Computed values

DFT (r2SCAN) run on tetragonal Ga₆Sn [P4/nbm] finished: CIE L* = 95, CIELAB a* = 0.00, CIE 1976 b* coordinate = 0.00, chroma C* = 0.00
DFT (r2SCAN) run on tetragonal Zr₆AgAu [I4/mmm] finished: CIE L* = 84, CIELAB a* = 0.00, CIE 1976 b* coordinate = 8, chroma C* = 8
DFT (r2SCAN) run on tetragonal AcAuGa₆ [P4/mmm] finished: CIE L* = 81, CIELAB a* = 0.00, CIE 1976 b* coordinate = -3, chroma C* = 3
DFT (r2SCAN) run on SrNiP [P63/mmc] finished: CIE L* = 77, CIELAB a* = -10, CIE 1976 b* coordinate = 19, chroma C* = 22